{"compound": "layered LiMoO₂", "space_group": "R-3m", "method": "DFT (PBEsol)", "mean atomic volume [A^3/atom]": 8.8}